ReW3S4Te4 (Pm); r2SCAN+D3(BJ); density 8.751 g/cm3; mean distance to the closest neighbouring atom 2.501 Å; lattice parameter a 5.770 Å; unit cell dimension b 3.327 Å; unit-cell parameter c 13.60 Å; conventional unit cell angle β 90.26 degrees
BeZnSe2 (Pm); HSE06; density 4.838 g/cm3; mean distance to the closest neighbouring atom 2.308 Å
AuMnS2 (P2/c); PBEsol; density 8.029 g/cm3; mean distance to the closest neighbouring atom 2.282 Å; lattice parameter a 7.078 Å; unit cell dimension b 3.252 Å; unit-cell parameter c 5.729 Å; conventional unit cell angle β 97.53 degrees
BaCrPO6 (P312); r2SCAN; density 4.571 g/cm3; mean distance to the closest neighbouring atom 1.832 Å; lattice parameter a 4.814 Å; unit-cell parameter c 5.725 Å; ⟨d⟩ from the Cr site to its 6 NNs 1.860 Å
NiRhPdGa (F-43m), under biaxial strain of +1% in the (001) plane; PBEsol; density 10.74 g/cm3; mean distance to the closest neighbouring atom 2.570 Å; d_min(Pd–first shell) 2.570 Å; distance from palladium to the furthest atom in its first coordination sphere 2.570 Å; relative change in the (001) interplanar spacing -1.643 %
BaMgSi (P63/mmc); PBEsol; density 3.616 g/cm3; mean distance to the closest neighbouring atom 2.991 Å; lattice parameter a 4.702 Å; unit-cell parameter c 9.099 Å; ⟨d⟩ from the Mg site to its 3 NNs 2.715 Å [measured: BaMgSi (anti-PbFCl type, P4/nmm): density = 3.81 g/cm³ (directly measured density)]
TiFeBC (P4/nmm); PBEsol (remark: not the ground state); density 5.527 g/cm3; mean distance to the closest neighbouring atom 1.775 Å; lattice parameter a 3.183 Å; unit-cell parameter c 7.503 Å; ⟨d⟩ from the Ti site to its 5 NNs 2.207 Å
UAuCu4 (F-43m), uniaxial strain ε = +2.4% along [001]; PBEsol (remark: not the ground state); density 13.15 g/cm3; mean distance to the closest neighbouring atom 2.588 Å; d_min(U–first shell) 2.902 Å; distance from uranium to the furthest atom in its first coordination sphere 3.047 Å; mean transverse normal strain -0.774 %
Pb3Zn5S6Se2 (P3m1); r2SCAN; density 5.413 g/cm3; mean distance to the closest neighbouring atom 2.491 Å; lattice parameter a 3.923 Å; unit-cell parameter c 29.89 Å; ⟨d⟩ from the Pb site to its 4 NNs 2.873 Å
Al2CuAgO4 (P-6m2); r2SCAN; density 5.746 g/cm3; mean distance to the closest neighbouring atom 1.918 Å; lattice parameter a 2.863 Å; unit-cell parameter c 11.78 Å; ⟨d⟩ from the Al site to its 6 NNs 1.910 Å
Ti2CoPd (P4/mmm); r2SCAN; density 7.706 g/cm3; mean distance to the closest neighbouring atom 2.615 Å; lattice parameter a 2.810 Å; unit-cell parameter c 7.127 Å; ⟨d⟩ from the Pd site to its 12 NNs 2.793 Å
TeS (P63mc); PBEsol; density 3.449 g/cm3; mean distance to the closest neighbouring atom 2.614 Å; lattice parameter a 4.399 Å; unit-cell parameter c 9.172 Å; closest interatomic contact involving tellurium 2.614 Å